gas-phase dissociative electron attachment e⁻ + Ge(O)Me2 → Ge(O)Me⁻ + CH3; B2GP-PLYP-D3(BJ)//ωB97X-D3(BJ) (remark: not checked against measurements); 0 K thermochemical limit for the reaction 0.78 eV
the gas-phase dissociative ionization e⁻ + COF2 → FCO⁺ + F + 2 e⁻; B2GP-PLYP-D3(BJ)//ωB97X-D3(BJ) (remark: not checked against measurements); 0 K thermochemical limit for the reaction 14.45 eV
gas-phase dissociative electron attachment e⁻ + AlMe(O2CH) → AlMe + O2CH⁻; B2GP-PLYP-D3(BJ)//ωB97X-D3(BJ) (remark: not checked against measurements); 0 K thermochemical limit for the reaction 0.75 eV
electron ionization of gaseous Pt(CO)2(PF3) with neutral loss of Pt(CO)2 to leave PF3⁺ and 2 free electrons; ωB97M-V//ωB97X-D3(BJ) (remark: not checked against measurements); 0 K thermochemical limit for the reaction 12.45 eV
the gas-phase dissociative electron attachment e⁻ + SiH(NEt2) → SiH⁻ + NEt2; CCSD(T)//ωB97X-D3(BJ) (remark: not checked against measurements); 0 K thermochemical limit for the reaction 2.84 eV
gas-phase ion-pair formation e⁻ + TaF5(thf) → TaF5⁻ + THF⁺ + e⁻, thf: tetrahydrofuran; r2SCAN-D4//ωB97X-D3(BJ) (remark: not checked against measurements); 0 K thermochemical limit for the reaction 9.14 eV
gas-phase dissociative electron attachment e⁻ + APTES → CH3CH2OSi(OCH2CH3)CH2CH2CH2NH2 + OEt⁻, parent molecule: (3-aminopropyl)triethoxysilane; ωB97M-V//ωB97X-D3(BJ) (remark: not checked against measurements); 0 K thermochemical limit for the reaction 3.63 eV
gas-phase dissociative electron attachment e⁻ + RuCp → Ru + Cp⁻; r2SCAN-D4//ωB97X-D3(BJ) (remark: not checked against measurements; an atom's spin-orbit lowering may be too small); 0 K thermochemical limit for the reaction 1.43 eV
gas-phase ion-pair formation e⁻ + SiCl2(NCMe) → SiCl(NCMe)⁺ + Cl⁻ + e⁻, NCMe: acetonitrile; r2SCAN-D4//ωB97X-D3(BJ) (remark: not checked against measurements); 0 K thermochemical limit for the reaction 6.67 eV
gas-phase ion-pair formation e⁻ + nPrOH → C2H5⁻ + CH2OH⁺ + e⁻, parent molecule: 1-propanol; PBE0-D3(BJ)//ωB97X-D3(BJ) (remark: not checked against measurements); 0 K thermochemical limit for the reaction 11.51 eV
gas-phase dissociative ionization e⁻ + Zn(NMe2) → Zn⁺ + NMe2 + 2 e⁻; ωB97M-V//ωB97X-D3(BJ) (remark: not checked against measurements); 0 K thermochemical limit for the reaction 9.76 eV
the gas-phase ion-pair formation e⁻ + WMe6 → WMe5⁺ + CH3⁻ + e⁻; PBE0-D3(BJ)//ωB97X-D3(BJ) (remark: not checked against measurements); 0 K thermochemical limit for the reaction 7.96 eV
the gas-phase dissociative electron attachment e⁻ + Sn(O)H → SnH + O⁻; B2GP-PLYP-D3(BJ)//ωB97X-D3(BJ) (remark: not checked against measurements); 0 K thermochemical limit for the reaction 2.04 eV
gas-phase dipolar dissociation e⁻ + VS → V⁺ + S⁻ + e⁻; r2SCAN-D4//ωB97X-D3(BJ) (remark: not checked against measurements); 0 K thermochemical limit for the reaction 9.40 eV
the gas-phase dissociative ionization e⁻ + Hf(OMe)4(PH3) → Hf(OMe)4⁺ + PH3 + 2 e⁻; r2SCAN-D4//ωB97X-D3(BJ) (remark: not checked against measurements); 0 K thermochemical limit for the reaction 8.86 eV
the gas-phase dissociative electron attachment e⁻ + FeI2(CO)2 → FeI2(CO)⁻ + CO; ωB97M-V//ωB97X-D3(BJ) (remark: not checked against measurements; a ground state's spin is unsure); 0 K thermochemical limit for the reaction -2.20 eV
the gas-phase dissociative electron attachment e⁻ + C2F4 → C2F3 + F⁻, parent molecule: tetrafluoroethylene; CCSD(T)//ωB97X-D3(BJ) (remark: not checked against measurements); 0 K thermochemical limit for the reaction 2.07 eV
the gas-phase dissociative electron attachment e⁻ + TiCpBr → TiCp⁻ + Br; B2GP-PLYP-D3(BJ)//ωB97X-D3(BJ) (remark: not checked against measurements; a ground state's spin is unsure); 0 K thermochemical limit for the reaction 4.46 eV
gas-phase dissociative ionization e⁻ + Mo(NtBu)Cl → MoCl + NtBu⁺ (rearranged) + 2 e⁻; B2GP-PLYP-D3(BJ)//ωB97X-D3(BJ) (remark: not checked against measurements); 0 K thermochemical limit for the reaction 10.95 eV
gas-phase dissociative electron attachment e⁻ + InCl3(NMe3) → InCl2(NMe3)⁻ + Cl; B2GP-PLYP-D3(BJ)//ωB97X-D3(BJ) (remark: not checked against measurements); 0 K thermochemical limit for the reaction 1.43 eV
the gas-phase dissociative electron attachment e⁻ + AlH(CF3) → Al(CF3) + H⁻; CCSD(T)//ωB97X-D3(BJ) (remark: not checked against measurements); 0 K thermochemical limit for the reaction 1.10 eV
gas-phase dissociative electron attachment e⁻ + MeCH=NH → HCNH + CH3⁻, parent molecule: ethanimine; B2GP-PLYP-D3(BJ)//ωB97X-D3(BJ) (remark: not checked against measurements); 0 K thermochemical limit for the reaction 3.77 eV
gas-phase dissociative ionization e⁻ + LaMe2(OH) → LaMe2 + OH⁺ + 2 e⁻; CCSD(T)//ωB97X-D3(BJ) (remark: not checked against measurements); 0 K thermochemical limit for the reaction 18.26 eV
reaction InHF2(g) + e⁻ → InHF⁺(g) + F⁻(g) + e⁻; PBE0-D3(BJ)//ωB97X-D3(BJ) (remark: not checked against measurements); 0 K thermochemical limit for the reaction 9.10 eV
electron ionization of gaseous La(OH)3 with neutral loss of La(OH)2 to leave OH⁺ and 2 free electrons; r2SCAN-D4//ωB97X-D3(BJ) (remark: not checked against measurements); 0 K thermochemical limit for the reaction 18.01 eV
electron-impact dissociative attachment of (SiH3)2O gas forming SiH2(OSiH3) and H⁻; CCSD(T)//ωB97X-D3(BJ) (remark: not checked against measurements); 0 K thermochemical limit for the reaction 3.24 eV
the gas-phase dissociative ionization e⁻ + MoO2Cl(OiPr) → MoO2(OiPr)⁺ + Cl + 2 e⁻; r2SCAN-D4//ωB97X-D3(BJ) (remark: not checked against measurements); 0 K thermochemical limit for the reaction 12.71 eV
gas-phase dissociative electron attachment e⁻ + tBuNH2 → NHtBu + H⁻, parent molecule: tert-butylamine; ωB97M-V//ωB97X-D3(BJ) (remark: not checked against measurements); 0 K thermochemical limit for the reaction 3.49 eV
the gas-phase dissociative electron attachment e⁻ + SiS2 → SiS⁻ + S; CCSD(T)//ωB97X-D3(BJ) (remark: not checked against measurements); 0 K thermochemical limit for the reaction 2.83 eV
electron-induced dipolar dissociation of gaseous SnH(OH)3 into SnH(OH)2⁺ and OH⁻; r2SCAN-D4//ωB97X-D3(BJ) (remark: not checked against measurements); 0 K thermochemical limit for the reaction 9.86 eV
the gas-phase dissociative electron attachment e⁻ + SiMe(NCO) → Si(NCO)⁻ + CH3; B2GP-PLYP-D3(BJ)//ωB97X-D3(BJ) (remark: not checked against measurements); 0 K thermochemical limit for the reaction 1.82 eV
electron-impact dissociative attachment of SiFClBr gas forming SiFBr and Cl⁻; B2GP-PLYP-D3(BJ)//ωB97X-D3(BJ) (remark: not checked against measurements); 0 K thermochemical limit for the reaction -0.74 eV